[r²SCAN] tetragonal W4Mo (space group I4/m), (231) facet: surface energy = 3.76 J/m2
[r²SCAN] tetragonal ZnBe(SeO4)2 (space group P-4), (100) facet: surface energy = 0.44 J/m2
[r²SCAN] Ba3SiO (space group Pnma), (121) surface (remark: perhaps lowered by a distortion): surface energy = 0.49 J/m2
[r2SCAN+rVV10] PbGeAs2 (space group I-42d), (310) surface (remark: perhaps lowered by a distortion): surface energy = 0.45 J/m2